Computed values

Q: What does RPBE on rescaled PBEsol geometries give for atomic iodine adsorbed on the (111) surface of Cu (No. 225) (unreconstructed, with the A step (close-packed, with a square microfacet), on the vicinal (557) surface with terraces 12.4 Å wide, one I per 7.6 Å of step) (remark: the same calculation in r2SCAN+rVV10 missed its lab check)?
A: The binding energy to the step (from its best terrace site to its best step site, positive if it gathers at steps) is 0.25 eV, the change in the step energy per length (on moving the I from the terrace to the step) is -32 meV/Å, the log10 of the ratio of its best step site's occupancy to its best terrace site's (dilute Boltzmann estimate at 25 °C) is 4.2, the log10 of the ratio of its best step site's occupancy to its best terrace site's (dilute Boltzmann estimate at 200 °C) is 2.6 and the log10 of the ratio of its best step site's occupancy to its best terrace site's (dilute Boltzmann estimate at 400 °C) is 1.9.